Simulation summary

crystal, space group, case, theory, calculated band gap [eV]
Sr2GeN2, Cmce, -, N12-SX, 0.00
HfPd4Zn5, P4/mmm, "(1 1 0) slab, thickness t = 4.4 Å", HISS, 0.00